crystal  space group  theory  result
ordered Cs0.5K0.5TlCl2  P2/m  r2SCAN+rVV10  mean Bader basin volume (Cs) 37.2 Å³; mean Bader basin volume (K) 22.7 Å³; mean Bader basin volume (Tl) 33.3 Å³; mean Bader basin volume (Cl) 36.3 Å³
Hf-Fe-Zn compound Hf3Fe8Zn  R3m  r²SCAN  mean Bader basin volume (Hf) 14.1 Å³; mean Bader basin volume (Fe) 13.9 Å³; mean Bader basin volume (Zn) 14.4 Å³
Hf-Mn-Pt compound Hf2MnPt  P4/mmm  r²SCAN  mean Bader basin volume (Hf) 14.6 Å³; mean Bader basin volume (Mn) 17.2 Å³; mean Bader basin volume (Pt) 24.6 Å³
Cu2GeTe3  P1  r2SCAN+rVV10  mean Bader basin volume (Cu) 16.7 Å³; mean Bader basin volume (Ge) 21.6 Å³; mean Bader basin volume (Te) 34.5 Å³
Cs2BiCu3F12  R-3m  r2SCAN+U  mean Bader basin volume (Cs) 37.9 Å³; mean Bader basin volume (Bi) 14.9 Å³; mean Bader basin volume (Cu) 8.9 Å³; mean Bader basin volume (F) 15.4 Å³
Hf4SnC2Sb  P-6m2  r²SCAN  mean Bader basin volume (Hf) 13.6 Å³; mean Bader basin volume (Sn) 28.0 Å³; mean Bader basin volume (C) 14.5 Å³; mean Bader basin volume (Sb) 27.2 Å³
europium germanide Eu3Ge5  Cmcm  r²SCAN  mean Bader basin volume (Eu) 20.5 Å³; mean Bader basin volume (Ge) 25.0 Å³
Y3Sc3IrGe2  Amm2  r²SCAN  mean Bader basin volume (Y) 17.6 Å³; mean Bader basin volume (Sc) 13.3 Å³; mean Bader basin volume (Ir) 42.2 Å³; mean Bader basin volume (Ge) 35.4 Å³
Hf2SnC MAX phase  -  r²SCAN  mean Bader basin volume (Hf) 13.8 Å³; mean Bader basin volume (Sn) 27.4 Å³; mean Bader basin volume (C) 14.3 Å³
Ti2CoPd  P4/mmm  r²SCAN  mean Bader basin volume (Ti) 10.2 Å³; mean Bader basin volume (Co) 17.1 Å³; mean Bader basin volume (Pd) 20.7 Å³
Ba3OSeS  P21/m  r2SCAN+rVV10  mean Bader basin volume (Ba) 29.5 Å³; mean Bader basin volume (O) 18.0 Å³; mean Bader basin volume (Se) 47.2 Å³; mean Bader basin volume (S) 37.6 Å³
MnIF  P21/c  r2SCAN+U+rVV10  mean Bader basin volume (Mn) 12.1 Å³; mean Bader basin volume (I) 44.7 Å³; mean Bader basin volume (F) 14.7 Å³
Ta2Rh5Ga  Pbam  r²SCAN  mean Bader basin volume (Ta) 12.4 Å³; mean Bader basin volume (Rh) 16.0 Å³; mean Bader basin volume (Ga) 11.4 Å³
titanium iron ruthenium boride Ti9Fe2Ru18B8  P4/mbm  r²SCAN  mean Bader basin volume (Ti) 9.2 Å³; mean Bader basin volume (Fe) 10.6 Å³; mean Bader basin volume (Ru) 16.3 Å³; mean Bader basin volume (B) 7.4 Å³
YRuGeSi  P21/m  r²SCAN  mean Bader basin volume (Y) 15.9 Å³; mean Bader basin volume (Ru) 20.6 Å³; mean Bader basin volume (Ge) 24.1 Å³; mean Bader basin volume (Si) 12.4 Å³
Sr2PdPt2  Immm  r²SCAN  mean Bader basin volume (Sr) 18.6 Å³; mean Bader basin volume (Pd) 24.8 Å³; mean Bader basin volume (Pt) 26.8 Å³